{"formula": "LaYAl2O6", "sg": "Imm2", "case": "at a pressure of 3 GPa", "xc": "r²SCAN", "longest La bond length in the first coordination shell [Å]": 2.939, "ΔV/V [%]": -1.409}